DFT results

1. SrO₂ (strontium oxide) (space group Immm), using the CaO₂ cell parameters: optB88-vdW lowest q = 0 optical phonon frequency ν_opt (minus sign if imaginary) 246.4 cm^-1